First-principles data

- Al bearing 3 N(CH$_{3}$)$_{2}$ ligands, adsorbed on the mixed Al–Ru-terminated (110) facet of RuAl: r2SCAN+rVV10//rev-vdW-DF2 (remark: the same calculation in rev-vdW-DF2 missed its lab check on binding energies; the slab's lower magnetic state isn't used) harmonic-oscillator adsorption free energy at 10 Pa, 200 °C -1.76 eV, harmonic-oscillator adsorption free energy at 10 Pa, 300 °C -1.42 eV, harmonic-oscillator adsorption free energy at 10 Pa, 400 °C -1.09 eV
- Al(CH$_{3}$)$_{2}$F/Ni$_{2}$Al$_{3}$(10$\bar{1}$1) (Al-terminated): RPBE//rev-vdW-DF2 (remark: the same calculation in rev-vdW-DF2 missed its lab check on binding energies) harmonic-oscillator adsorption free energy at 10 Pa, 200 °C 0.18 eV, harmonic-oscillator adsorption free energy at 10 Pa, 300 °C 0.44 eV, harmonic-oscillator adsorption free energy at 10 Pa, 400 °C 0.70 eV